DFT results

With r²SCAN, we obtain for RaCd$_{2}$P$_{2}$ (radium cadmium phosphide) (P$\bar{3}$m1, trigonal) a lattice parameter a of 4.453 Å and a c-axis length of 7.802 Å.

With LDA, we obtain for Nb substituting for Ta (next to 8 Co and 4 Ru) in Ta2Ru3Co3 (P-4m2) (1 in 8) (remark: doubtful: it includes the strain energy of another functional's geometry) a substitution energy of 0.34 eV.

Calculations on the neutral $\mathrm{Va_{Ca}}$ defect in a sheet of Sr$_{2}$CaI$_{6}$ (strontium calcium iodide) (45-atom supercell) with HISS yield an ionization potential of 7.53 eV.

Calculations on the neutral $\mathrm{Va_{O}}$ defect (4-fold site) in Bi$_{2}$InO$_{4}$F (C2/m, monoclinic) (24-atom supercell, referenced to the pure elements) with MACE-MPA-0 (machine-learned potential) yield an E$_{f}$ of 3.93 eV.

Calculations on the (10-10) surface of Au5Ag (P-62m) (4.3 Å film) with r2SCAN+SOC (remark: doubtful) yield a work function Φ of 5.28 eV.

With PBEsol, we obtain for nickel a lattice parameter a of 3.461 Å, a theoretical density of 9.405 g/cm3, a mean distance to the closest neighbouring atom of 2.447 Å and a shortest interatomic contact of 2.447 Å. When it is measured, a = 3.52 Å (fcc, 298 K) and the density is 8.902 g/cm³ (at STP).

With HSE06, we obtain for the (11-20) surface of Al5As2Sb3 (R3m) (6.3 Å film) an ionization potential of 5.46 eV.

With HSEsol+SOC, we obtain for the (11-20) surface of BaNiGe2 (R-3m) (8.1 Å film) a work function Φ of 3.19 eV.

Calculations on intermetallic CaPtAl (Pbcm, orthorhombic) with optB88-vdW yield an electronic DOS in a window of about ±0.4 eV centered on the Fermi energy of 0.449 states/eV per atom.

Calculations on a neutral Mo-on-Ta antisite in TaMo4Si3 (C2/c) (32-atom cell) with BEEF-vdW yield an electronic DOS in a window of about ±0.4 eV centered on the Fermi energy of 0.659 states/eV per atom.

With PBEsol, we obtain for Ba$_{3}$SrO$_{8}$ (barium strontium oxide) (Fmmm, orthorhombic) (remark: doubtful) a conduction-band effective mass of 0.74 mₑ.

Calculations on the $\mathrm{Mg_{Zn}}$ defect (next to 2 Pd and 10 Zn) in intermetallic PdZn$_{8}$ (I4/mmm, tetragonal) (substituted fraction x = 1/24) with r2SCAN+D3(BJ)-ATM yield a substitution energy of -0.13 eV.

Calculations on the (11$\bar{2}$0) facet of KMg$_{2}$Cd$_{2}$As$_{3}$ (potassium magnesium cadmium arsenide) (R$\bar{3}$m, rhombohedral) (t$_{film}$ = 6.6 Å) with PBEsol yield an ionization potential of 4.49 eV.

With optB88-vdW, we obtain for the (11$\bar{2}$0) CsLaSTe surface (R3m, rhombohedral) (t$_{film}$ = 8.9 Å) an ionization potential of 4.13 eV.

Calculations on intermetallic Pd$_{2}$Al (I4/mmm, tetragonal) with LDA yield a calculated bandgap energy of 0.00 eV.

With HSE06, we obtain for intermetallic SrLaIr (P3m1, trigonal) an electronic DOS in a window of about ±0.4 eV centered on the Fermi energy of 0.419 states/eV per atom.

With PBEsol, we obtain for the neutral $\mathrm{Va_{Ta}}$ defect (next to 14 Ta) in a sheet of Ta$_{5}$Se$_{2}$ (tantalum selenide) (in the selenium-rich limit, using a cell of 28 atoms) an E$_{f}$ of 3.89 eV.

With r²SCAN, we obtain for Ta3NbAs4Se4 (C2) a heat of formation of -0.64 eV per atom.

Calculations on a (100)-oriented surface of NaAcPb2S4 (I4/mmm) (14.8 Å thick film) with HSE06 yield a surface energy γ of 0.32 J/m^2.

With r²SCAN, we obtain for the (1 0 0) silver antimony disulfide surface (Pnma, orthorhombic) (t$_{film}$ = 9.3 Å) an E$_{vac}$ − E$_{CBM}$ of 4.62 eV.

Calculations on the neutral $\mathrm{Se_{Pd}}$ defect (next to 6 Se) in Pd$_{3}$Se$_{4}$ (palladium selenide) (R$\bar{3}$m, rhombohedral) (in the palladium-rich limit, using a cell of 28 atoms) with HSE06 (remark: doubtful: it includes the strain energy of another functional's geometry) yield an E$_{f}$ of 2.71 eV.

With SevenNet-0 (machine-learned potential), we obtain for intermetallic MgPtNiAl (F$\bar{4}$3m, cubic) a lowest zone-center optical phonon frequency (negative if imaginary) of 82.29 cm^-1.

Calculations on a (010) thin film of strontium metatantalate (with a thickness of about 8 Å, orientation given in the ordered crystal's own axes) with sX-LDA yield an E$_{vac}$ − E$_{CBM}$ of 2.85 eV.

With r2SCAN+rVV10, we obtain for the (1 0 0) Sr$_{2}$ZnPBi surface (Cmc2$_{1}$, orthorhombic) (t$_{film}$ = 8.8 Å) a surface energy γ of 0.76 J/m^2.